crystal & space group & functional & result \\
\hline
Sc2Ru3Al & Cmmm & DFT-HSE06 & calculated band gap 0.00 eV \\
SrAs2O6 & P-31m & SG4 & mean electronic relative permittivity 3.501; long-wavelength refractive index (mean over directions) 1.871; birefringence (extraordinary less ordinary index) -0.182 \\